| crystal | symmetry | system | functional | remark | electron affinity [eV] | observed |
|---|---|---|---|---|---|---|
| CaPb2Br6 | - | S dopant on a Br site (next to 3 Pb) in a sheet, 1 out of 18 | r2SCAN | - | 6.51 | - |
| In3Ga2AsSb4 | Imm2, orthorhombic | (100) slab, 4.4 Å thick film | PBEsol | - | 4.00 | - |
| CsPbTlCl6 | P312, trigonal | (11-20) slab, 14.4 Å thick film | r2SCAN | - | 4.87 | - |
| Mg2Pb3S3Se2 | R-3m, rhombohedral | (11-20) slab, 8.0 Å thick film | rSCAN | - | 3.19 | - |
| LiTlCl4 | C2/m, monoclinic | nanosheet, thickness 1 layer | LDA | - | 5.65 | - |
| PtSSe | Cm, monoclinic | nanosheet, number of layers: 2 | SCAN+rVV10 | doubtful | 4.74 | - |
| Sb2STe2 | - | neutral missing S atom (6-fold site) in a sheet, 40-atom supercell | LDA | doubtful: the cells may differ in a second way, such as a distortion that only some of them made, so their differences needn't come from the stated change | 4.70 | - |
| Ca4AgCuN2 | Amm2 | (010) surface, 3.5 Å film | HSE06 | - | 1.97 | - |
| ordered Rb0.8K0.2H | R-3m, rhombohedral | (11-20) slab, 8.3 Å thick film | PBEsol | - | 0.84 | - |
| CdS | P4_2/mnm, tetragonal | (101) slab, 10.7 Å thick film | r2SCAN | - | 4.21 | CdS (P63mc): electron affinity 4.5 eV (approximate value) |
| Cs2InBiI6 | R-3 | (10-10) surface, 7.7 Å film | PBEsol | - | 4.00 | - |
| ordered SrS0.2Se0.8 | I4/mmm, tetragonal | (100) slab, 6.5 Å thick film | HISS | - | 2.27 | - |
| MgCd2Se3 | Imm2, orthorhombic | (010) slab, 19.2 Å thick film | PBEsol+D3(BJ) | - | 4.63 | - |
| Ag2CdGeSeTe3 | Cm, monoclinic | (010) slab, 4.4 Å thick film | PBEsol+D3 | - | 3.77 | - |
| Ga2Al3AsSb4 | Cm | (010) surface, 6.4 Å film | rMS-RPBEl | - | 4.68 | - |
| Mg2BiN | R-3m, rhombohedral | (11-20) slab, 6.6 Å thick film | r2SCAN | - | 3.60 | - |
| SrAuP | Immm, orthorhombic | (100) slab, 8.6 Å thick film | PBEsol | - | 3.39 | - |
| IrBiO4 | - | (001)-cut slab, thickness ≈ 7 Å, indices referred to the ordered cell, As substituted for the outermost Bi | PBEsol | - | 5.81 | - |
| CaCo4Sn6 | - | (001)-cut slab, thickness ≈ 9 Å, indices referred to the ordered cell, Ge substituted for the outermost Sn | r2SCAN | - | 4.75 | - |
| ordered PtS0.75Se1.25 | - | nanosheet | rev-vdW-DF2 | doubtful | 4.26 | - |
| Li2NiO2 | P-3m1, trigonal | (0001) slab, 9.9 Å thick film | HSE06 | - | 0.81 | - |
| MgTe2 | Pnnm, orthorhombic | (010) slab, 7.0 Å thick film | HISS+SOC | - | 3.76 | - |
| HfZr2S3Se3 | Cm, monoclinic | nanosheet, thickness 1 layer | rev-vdW-DF2 | doubtful | 5.27 | - |
| monazite-type SrSeO4 | - | (001) slab, 3.5 Å thick film | PBEsol | - | 3.13 | - |
| Rb2NaRhF6 | Fm-3m | (110) surface, 6.0 Å film | HSE06 | - | 2.12 | - |
| MgZn2O3 | Cc | (010) surface, 4.8 Å film | HISS | - | 2.72 | - |
| Ga4GeSb2Te | I-42m, tetragonal | (100) slab, 6.0 Å thick film | PBEsol | - | 4.50 | - |
| YClBr2 | C2/m, monoclinic | nanosheet, number of layers: 2 | optPBE-vdW | - | 3.64 | - |
| GeAs2 | Pbam, orthorhombic | nanosheet, number of layers: 2 | rVV10 | - | 4.37 | - |
| Ba3ZnN2O | P4/mmm, tetragonal | (110) slab, 11.5 Å thick film | r2SCAN+SOC | - | 1.66 | - |
| Sr2CeO4 | Pbam | (010) surface, 5.1 Å film | HISS+SOC | - | 1.01 | - |
| IrF4 | Fdd2 | (100) surface, 7.0 Å film | HSE06 | - | 7.18 | - |